Simulation summary

compound; space group; system; method; remark; result
Al1 Nb1 Pd2; P4/mmm; -; DFT-r2SCAN; doubtful: the average over energy may be far from the value at the Fermi level itself, and can even change the other way; density of states within about 0.4 eV of the Fermi level 0.583 states/eV per atom
ScCu5; F-43m; -; LDA (VWN); -; density of states within about 0.4 eV of the Fermi level 0.537 states/eV per atom
Ag1 La2 Si3; Fmmm; neutral missing La atom (v_La) (next to 2 Ag and 10 Si), 24 atoms/cell; DFT (LDA); -; density of states within about 0.4 eV of the Fermi level 0.444 states/eV per atom
CrFeRh14; P4/mmm; neutral Rh vacancy (site 5 of 5), 32-atom cell; vdW-DF-C09; -; "density of states within about 0.4 eV of the Fermi level 1.338 states/eV per atom; spin polarisation near the Fermi level 6.93 %; net spin moment of the cell 8.12 μB; largest spin moment on one atom 2.929 μB"
S2 Sc4 Zn1; P2_1/m; Cl incorporated on the S sublattice (Cl_S), 1 of 8 replaced; r²SCAN+D3(BJ)-ATM; -; density of states within about 0.4 eV of the Fermi level 0.629 states/eV per atom
CuAu-type NiPt; -; Ge incorporated on the Pt sublattice (Ge_Pt), 1 of 16 replaced; mBEEF; doubtful: the cells may be in different spin or electronic states, so their differences needn't come from the stated change; "density of states within about 0.4 eV of the Fermi level 0.676 states/eV per atom; spin polarisation near the Fermi level -46.58 %; net spin moment of the cell 20.36 μB; largest spin moment on one atom 1.098 μB"
Fe1 Ni3 Pt1; Cm; -; rMS-RPBEl; -; "density of states within about 0.4 eV of the Fermi level 0.934 states/eV per atom; spin polarisation near the Fermi level -62.78 %; largest spin moment on one atom 2.867 μB"
C3 Mo1 Y3; Cmcm; -; DFT (LDA); -; density of states within about 0.4 eV of the Fermi level 0.419 states/eV per atom
Al4 Ir1 Ni1 Ru2; R-3m; -; DFT-r2SCAN; -; density of states within about 0.4 eV of the Fermi level 0.184 states/eV per atom
Ca2Pt5P2; P4/mmm; -; DFT-r2SCAN; -; density of states within about 0.4 eV of the Fermi level 0.313 states/eV per atom
CuZn2GaSe4; R3m; neutral Zn vacancy (site 2 of 2), 32-atom cell; DFT (LDA); doubtful: the average over energy may be far from the value at the Fermi level itself, and can even change the other way; density of states within about 0.4 eV of the Fermi level 0.181 states/eV per atom
Ca1 Mg14 Zr1; P4/mmm; neutral missing Mg atom (v_Mg) (site 1 of 5), 32 atoms/cell; DFT-r2SCAN; -; density of states within about 0.4 eV of the Fermi level 0.555 states/eV per atom
Heusler NbCo2Al; Fm-3m; Na substituting for Nb, 1 in 8; DFT-PBEsol; -; "density of states within about 0.4 eV of the Fermi level 0.579 states/eV per atom; spin polarisation near the Fermi level 24.31 %; net spin moment of the cell 11.87 μB; largest spin moment on one atom 0.830 μB"
6R-TaSe2; R3m; -; DFT (LDA); -; density of states within about 0.4 eV of the Fermi level 0.567 states/eV per atom
ordered In4.5Ga0.5Sn; P4/mmm; neutral missing Sn atom (v_Sn), 24 atoms/cell; DFT-r2SCAN; -; density of states within about 0.4 eV of the Fermi level 0.464 states/eV per atom
Co2 Si2 Zr1; I4/mmm; -; DFT-r2SCAN; -; density of states within about 0.4 eV of the Fermi level 0.490 states/eV per atom
A15 Ta3Au; -; Fe incorporated on the Ta sublattice (Fe_Ta), 1 of 24 replaced; DFT-PBEsol; -; "density of states within about 0.4 eV of the Fermi level 1.062 states/eV per atom; spin polarisation near the Fermi level -4.05 %; net spin moment of the cell 1.081 μB; largest spin moment on one atom 1.399 μB"
Ca3Mg2Al; P2/m; neutral Mg-on-Al antisite, 48-atom cell; rev-vdW-DF2; -; density of states within about 0.4 eV of the Fermi level 0.657 states/eV per atom
alpha-Sn; Fd-3m; -; HISS; -; density of states within about 0.4 eV of the Fermi level 0.025 states/eV per atom
B1 Ca1 Pd1 Pt3; P6/mmm; neutral Pt on the Pd site (Pt_Pd), 36 atoms/cell; r²SCAN+SOC; -; density of states within about 0.4 eV of the Fermi level 0.422 states/eV per atom
Au2 C1 N1 Rh2 Sr4; I4/mmm; -; SCAN; -; density of states within about 0.4 eV of the Fermi level 0.297 states/eV per atom
Au1 Ni4 S8; F-43m; In incorporated on the Au sublattice (In_Au), 1 of 4 replaced; DFT-HSE06; -; density of states within about 0.4 eV of the Fermi level 0.408 states/eV per atom
Cu1 Ir2 Ta1; P4/mmm; neutral Ta on the Cu site (Ta_Cu), 32 atoms/cell; rev-vdW-DF2; -; density of states within about 0.4 eV of the Fermi level 0.424 states/eV per atom
Cu2 Te1 Y2; P-6m2; -; DFT (LDA); -; density of states within about 0.4 eV of the Fermi level 0.647 states/eV per atom